DFT results

| Crystal | Symmetry | Method | Spin Hall conductivity in HSE06 [ħ/e S/cm] | Spin Hall conductivity in HSE06 with the spin along its own flow [ħ/e S/cm] |
|---|---|---|---|---|
| 3R-Nb2CS2 | - | HSE06, intrinsic part, bands filled at 300 K | -69 | 34 |
| LiRhTe2 | P-3m1 | HSE06, intrinsic part, bands filled at 300 K | 16 | 22 |
| monoclinic SbTeSe3 | P21/m | HSE06, intrinsic part, bands filled at 300 K | -8 | 133 |
| Hf2TiN2 | R-3m | HSE06, intrinsic part, bands filled at 300 K | -720 | 122 |
| TaAl2 | Pnma | HSE06, intrinsic part, bands filled at 300 K | -456 | 220 |
| permingeatite (Cu3SbSe4) | - | HSE06, intrinsic part, bands filled at 300 K | 43 | 13 |
| monoclinic BaBiAs2 | C2/m | HSE06, intrinsic part, bands filled at 300 K | -32 | 91 |
| orthorhombic PdPtB | Fdd2 | HSE06, intrinsic part, bands filled at 300 K | 16 | 244 |
| trigonal CaZn2Sb2 | P-3m1 | HSE06, intrinsic part, bands filled at 300 K | 2 | 0 |
| rhombohedral WRu4Ga3 | R-3m | HSE06, intrinsic part, bands filled at 300 K | -17 | 49 |